Calculated properties

A Zr_Y-H_i pair in C-type yttrium(III) oxide (charge -1, C1 symmetry, local vibrational mode: the highest of 3) was studied in PBEsol at r2SCAN's lattice, where its harmonic wavenumber equals 1124 cm-1.

The etch step (*O)3Si(CH3) + HF(g) + HF(g) → (*O)2SiF(CH3) + *OH + HF(g) (HF breaking the Si-O back bond, with a second HF as the proton's relay) on α-cristobalite SiO2(101) with 4.9 Si-CH3 per nm² (1.63 nm² cell) was studied in HSE06-D3(BJ)//r2SCAN+rVV10 (remark: r2SCAN+rVV10 missed its lab check on barriers; a higher saddle may lie on the way; the saddle covers only a later part of the step), where its activation barrier (from the adsorbed state) equals 1.41 eV and its transition-state energy (relative to the separated reactants) equals 0.55 eV.

Within HSE06, Pt_Hf in HZO (Pc, No. 7) (polar orthorhombic phase, Hf and Zr in alternate (001) planes, charge -1, spin 1/2, about C1 symmetry, nucleus: Hf with 7 O at 2.06 to 2.25 Å, 3.57 Å from the atom with the most spin) (remark: hardly checked against measurements for such a metal; the isotropic part lacks core polarization) is found to have a principal ¹⁷⁷Hf hyperfine value (smallest in size) of -1.04 MHz, a principal ¹⁷⁷Hf hyperfine value (middle in size) of -1.92 MHz and a principal ¹⁷⁷Hf hyperfine value (largest in size) of -2.05 MHz.

Within PBEsol, the band of the bend of CH bonded to two C and Pt (mixed with the C-C stretch of CH bonded to two C and Pt; the highest in wavenumber of 7 such; one mode per cell) at the reacting site after the step Pt(MeCp)Me3 → Pt(MeCp)Me2* + Me* on Ru(0001) with hcp-site O at one-quarter-monolayer coverage in a (2×2) arrangement (1.0 nm² cell) (remark: such values missed their lab check in r2SCAN+rVV10; the product may have lower forms) is found to have a harmonic wavenumber of 1369 cm-1.

Within r2SCAN, Pbcn-phase Hf0.75Zr0.25O2 with Al substituting 6.25% of the cations, compensated by O vacancies at 1.56% of O sites (stress-free, one quasi-random Hf23Zr7Al2O63 cell) (remark: not checked against measurements) is found to have an energy relative to the polar Pca21 phase of 23.0 meV per formula unit.

Within ωB97M-V//r2SCAN+rVV10, the etch step (*Ge)3Ge(NH2) + HF(g) → (*Ge)2GeF(NH2) + *GeH (HF breaking the Ge-Ge back bond) on Ge(111) with every top Ge atom bearing a single H (1.25 nm² cell) (remark: not checked against measurements) is found to have an adsorption energy before reaction (negative if bound) of -0.60 eV and a reaction energy (from the separated reactants to the product) of 0.39 eV.

W_i in tetragonal Al2SbAs (P-4m2, No. 115) (an ordered alloy) was studied in DD-RSH-CAM (remark: a lower state may be missing; spin-orbit coupling matters here, and is left out; less sure for a partly filled d or f shell; a charge may not be stable; this method missed its lab check), where its transition level above valence band (+2/+1) equals 0.29 eV and its transition level below conduction band (+2/+1) equals 1.14 eV.

Within r2SCAN+rVV10//rev-vdW-DF2, the dissociation of adsorbed N2H4 into NH2NH* and H* on Rh(111) bearing 1.3 hexafluoroacetylacetonate per nm² (1.57 nm² cell, hfac: hexafluoroacetylacetonate) (remark: the same calculation in rev-vdW-DF2 missed its lab check on clean surfaces' barriers; the slab's lower magnetic state isn't used) is found to have an activation barrier from the adsorbed reactant of 1.14 eV and a reverse activation barrier from the separately adsorbed products of 1.32 eV.

Within r2SCAN molecular dynamics, the recoil ejection of H from the surface of a-Si2N2O (NH2: 1.7 nm⁻², OH: 3.4 nm⁻², NH: 3.4 nm⁻²) (kick along the outward normal to the H atom, which has 1 H-O bond to the surface and lies 1.06 Å below the highest atom, 1.18 nm² cell at 0 K, one trajectory after a recoil of 7.368 eV) (remark: a learned potential made the glass) is found to have a gain in potential energy (at 1.45 fs) of 0.62 eV, a gain in potential energy (at 3.05 fs) of 2.58 eV, a gain in potential energy (at 5.04 fs) of 4.37 eV, a gain in potential energy (at 9.26 fs) of 5.05 eV and a gain in potential energy (at 21.58 fs) of 5.44 eV.

Within B3LYP-D4/C-PCM, the third transition state in the aqueous cleavage of the Hf-N bond of HfF3-NHHf(OH)3 (a cluster model of the oxidised surface of a nitride of Hf) by H2O2 (keeping its O-O bond) (3 further explicit waters, etchant at 1 mol/L, a path on which the metal first binds the new group; at this point: Hf-N breaks) is found to have a Hf-N distance (bond to the leaving group) of 3.378 Å and a magnitude of the imaginary frequency of 91 cm-1.

A N_O-N_O pair in m-zirconium oxide (charge +1, spin 1/2, on the O site with 3 Zr at a mean 2.09 Å and the O site with 3 Zr at a mean 2.09 Å, about C1 symmetry, nucleus: O with 3 Zr at 2.06 to 2.12 Å, 2.74 Å from the atom with the most spin) was studied in DD-PBE0 on HSE06 geometries, where its isotropic ¹⁷O hyperfine coupling a equals -6.03 MHz, its axial ¹⁷O hyperfine coupling b (A∥ = a + 2b) equals -3.06 MHz, its quadrupole coupling eQVzz/h of ¹⁷O equals -0.82 MHz and its net spin on the atom (in its Voronoi cell) equals 0.018 electrons.

the reaction Ni(acac)2(g) + 2 BH3(g) → Ni(s) + 2 BH2OC(CH3)(CHC(CH3)(O))(g) + H2(g) (acac: acetylacetonate) was studied in r2SCAN+rVV10//rev-vdW-DF2 (remark: this method missed its lab check, putting depositions too far uphill), where its electronic reaction energy equals -3.90 eV, its reaction free energy with each gas at 1 bar (200 °C) equals -3.74 eV, its reaction free energy with each gas at 1 bar (300 °C) equals -3.72 eV and its reaction free energy with each gas at 1 bar (400 °C) equals -3.70 eV.

zinc blende Al0.67Sc0.33N with Si on 2.08% of the cation sites and C on 2.08% of the anion sites (stress-free, one quasi-random Al31Sc16SiCN47 cell) was studied in HSE06 on r2SCAN+rVV10 geometries (remark: not checked against measurements), where its highest filled level relative to the wurtzite phase's (aligned at the anions) equals -0.15 eV and its lowest empty level relative to the wurtzite phase's (aligned at the anions) equals -0.58 eV.

Within RPBE on r2SCAN geometries, Be_C in hexagonal vanadium aluminum carbide (P63/mmc, No. 194) (remark: not checked against measurements) is found to have a solution energy (against bulk Be and diamond) of 3.06 eV.

Within ωB97M-V/C-PCM//B3LYP-D4, Si-O bond breaking by HF(aq) in SiO2 modeled as a SiF3-OSi(OH)3 cluster (1 further explicit water, etchant at 1 mol/L, associative path) (remark: this method missed its lab check; the change with temperature is unreliable; rough, as its top isn't a saddle) is found to have a log10 of the Eyring rate per bond in s⁻¹ (80 °C, 1 mol/L of etchant) of 5.5.

Within r2SCAN+rVV10, Rh_Ge in triclinic Ge4SeS3 (P-1, No. 2) (an ordered alloy, on the 2i site with 2 S + 1 Se neighbours at a mean 2.48 Å) (remark: this charge state isn't settled) is found to have a distance from the Rh atom to its nearest neighbour, S (charge -1) of 2.32 Å and a displacement of the Rh atom from the lattice site (charge -1) of 0.90 Å.

Ru_i in alpha-aluminium oxide (charge -1, spin 1/2, about C1 symmetry, nucleus: O with 3 Al at 1.80 to 1.97 Å, 2.77 Å from the atom with the most spin) was studied in PBEsol on HSE06 geometries (remark: this charge is never the stable one), where its isotropic ¹⁷O hyperfine coupling a equals -85.2 MHz, its axial ¹⁷O hyperfine coupling b (A∥ = a + 2b) equals -8.02 MHz, its quadrupole coupling eQVzz/h of ¹⁷O equals 2.43 MHz and its net spin on the atom (in its Voronoi cell) equals 0.072 electrons.

C_As in aluminum arsenide (charge -1, Td symmetry, local vibrational mode: the highest of 4, 3-fold degenerate) was studied in r2SCAN, where its isotope shift of the harmonic wavenumber (¹³C in place of ¹²C at the defect's C) equals -19.9 cm-1.

gaseous PH2Ph (name: phenylphosphine) was studied in binary-encounter-Bethe (BEB) theory on G0W0 levels//ωB97X-D3(BJ) (remark: not checked against measurements), where its electron-impact ionization rate coefficient (Maxwellian electrons, kT = 2 eV) equals 6.5e-16 m³/s, its electron-impact ionization rate coefficient (Maxwellian electrons, kT = 3 eV) equals 4.8e-15 m³/s, its electron-impact ionization rate coefficient (Maxwellian electrons, kT = 5 eV) equals 2.9e-14 m³/s and its electron-impact ionization rate coefficient (Maxwellian electrons, kT = 10 eV) equals 1.4e-13 m³/s.

zinc blende Zn0.67Mg0.33O with In on 4.17% of the cation sites and compensating vacancies on 2.08% of the cation sites (stress-free, one quasi-random Zn29Mg16In2O48 cell) was studied in PBEsol (remark: not checked against measurements), where its lattice constant a equals 4.575 Å.

Within ωB97M-V/SMD//B3LYP-D4, the third intermediate of the wet etch of Si₃N₄ by aqueous HF2⁻, for cleavage of the Si-N bond of the cluster SiF3-NHSiF3 (3 further explicit waters, etchant at 1 mol/L, associative path; at this point: adduct) is found to have a Si-N Wiberg bond order (bond to the leaving group) of 0.59, an intrinsic atomic orbital charge on the central Si of 1.96 e, an intrinsic atomic orbital charge on the leaving N of -1.22 e and a Si-O Wiberg bond order (new bond) of 0.36.

hexagonal zirconium (P63/mmc, No. 194) (in shear on (0001) along [1-100], other stresses relaxed) was studied in r2SCAN (remark: this method missed its lab check), where its ideal shear strength (first peak of the true stress) equals 3.84 GPa and its ratio of the ideal strength to the shear modulus equals 0.114.

The etch step Cl2(g) → Cl (on a further Si) + Cl (on a further Si), with the surface's Si-Si and Si-Si parted, and Si-H formed (the first reaction of Cl2 near the Si-Si back bond of (*Si)2SiCl2; once the site has reacted with 1 HCl) on Si(111), with one H on each top Si atom (1.15 nm² cell) was studied in RPBE//r2SCAN+rVV10 (remark: r2SCAN+rVV10 missed its lab check on barriers; another bond may react more easily), where its activation barrier (from the adsorbed state) equals 0.72 eV, its transition-state energy (relative to the separated reactants) equals 0.92 eV, its reverse barrier equals 1.17 eV and its overall barrier (largest rise from any state to a later one) equals 0.92 eV.

Within r2SCAN-D4//ωB97X-D3(BJ), the gas-phase dissociative ionization e⁻ + Hf(OMe)4(OMe2) → Hf(OMe)4 + Me2O⁺ + 2 e⁻ (remark: not checked against measurements) is found to have a thermochemical threshold energy at 0 K of 9.94 eV.

Within r2SCAN, an In atom (bonded to 5 O; 2.87 Å from the defect) at interstitial H (charge +1; as a hydroxyl; nearest metals In at 2.6 Å, In at 2.7 Å, In at 2.8 Å, In at 2.9 Å and In at 2.9 Å) in In2O3 (amorphous) (remark: not checked against measurements; a learned potential made the glass; without the cell's charged background, about 0.2 eV higher per unit of positive charge; with the core hole its sign may differ) is found to have an initial-state In 1s binding-energy shift (relative to its element's mean in the defect-free film) of 0.19 eV and an initial-state In 1s binding-energy shift (relative to the same atom without the defect) of 0.33 eV.

Sn on Hf's site in HfSiO4 (I41/amd) (net spin 0 μB at charge 0 and 1 μB at charge -1) was studied in r2SCAN (remark: one charge is never the lowest (negative U); this method missed its lab check), where its transition level above valence band (0/-1) equals 4.42 eV and its transition level below conduction band (0/-1) equals 1.57 eV.

a substrate-free film of 2 cation layers cut parallel to (0001) from a wurtzite-type AlN crystal (P63mc) (2×2 cell, with 3 × (F⁻ added on the positive face and H⁺ added on the negative face) per 33 Å² cell) was studied in PBEsol on r2SCAN+rVV10 geometries (remark: not checked against measurements), where its surface energy (mean of both faces, relative to the crystal and free HF at 0 K) equals -0.1 J/m² and its energy relative to the bulk wurtzite (P63mc) phase and free HF at 0 K equals -55.8 meV per cation.

Within transition-state theory with Eckart tunneling on PBE0-D3(BJ)//ωB97X-D3(BJ), the gas-phase conversion of AlH(CH3)2 to Al(CH3CH2O)(CH3)2 via protonolysis by CH3CH2OH with release of H2 (remark: the same calculation in ωB97M-V missed its lab check on rates; overstated, as the saddle lies below the reactants) is found to have a log10 of the rate constant in cm³ molecule⁻¹ s⁻¹ (100 °C, high-pressure limit) of -9.6, a log10 of the rate constant in cm³ molecule⁻¹ s⁻¹ (200 °C, high-pressure limit) of -10.5, a log10 of the rate constant in cm³ molecule⁻¹ s⁻¹ (300 °C, high-pressure limit) of -11.2 and a log10 of the rate constant in cm³ molecule⁻¹ s⁻¹ (400 °C, high-pressure limit) of -11.6.

Within ωB97M-V/SMD//B3LYP-D4, Sn silicate Sn-O scission by HF with H3O⁺ (aqueous, cluster model SnF3-OSi(OH)3) (3 further explicit waters, etchant at 1 mol/L, its parts already together, a path on which the metal first binds the new group) (remark: this method missed its lab check; the change with temperature is unreliable; the metal has fewer neighbors than in many solids, so may react far more easily than its film; the metal may hold too few waters; ωB97M-V's barriers on metals are below measured ones; forms with a further bridge, which can be much lower, were left out) is found to have a Gibbs energy barrier at 80 °C (largest rise from the reactants or any minimum reached first) of 31.1 kJ/mol and a log10 of the Eyring rate per bond in s⁻¹ (80 °C, 1 mol/L of preassociated etchant) of 8.3.

Within ωB97X-D3(BJ), the gas-phase conversion of HfI4 to Hf(PH2)I3 via protonolysis by PH3 with release of HI is found to have a Hf-P distance (new bond in the first product) of 2.52 Å, a Hf-P Mayer bond order (new bond in the first product) of 1.15, a Hirshfeld charge on the Hf in the first product of 0.42 e, a H-I distance (new bond in the second product) of 1.61 Å and a H-I Mayer bond order (new bond in the second product) of 0.99.

The reaction Si-C + CH3OH → Si-OCH3 + H-C of one molecule with one Si-C bond in amorphous SiBCN with 8 at.% H (Si28B24N54C8H10 model) (at one 1.9 Å bond picked as typical, with the attacked Si bonded to 3 N and 1 C, and the leaving C to 2 B and 2 Si at angles of 99°, 107° and 119° to the bond) was studied in rev-vdW-DF2 on r2SCAN+rVV10 geometries (remark: the same calculation in r2SCAN+rVV10 missed its lab check on reaction energies; the glass is a bond-switching model; this glass's gap and easiest reactions may be those of defects), where its reaction energy (from the free gas and the empty glass, negative if favourable) equals 3.99 eV.

Within BEEF-vdW on rev-vdW-DF2 geometries, an ordered monolayer of the phosphonic acid C10H6F17O3P (R-PO(OH)2 → RPO3H* + ½ H2, R = 1H,1H,2H,2H-perfluorodecyl) on Ta(110) (clean surface) (3.26 molecules per nm², 1 per cell) (remark: this kind of calculation missed its lab check; such changes were mostly too negative) is found to have a change in work function on coating of -2.15 eV.